We ran DFT (LDA) on zinc cyanamide in R3̄m, rhombohedral (remark: doubtful) and found that its mh* (harmonic average over directions) is 0.854 m₀.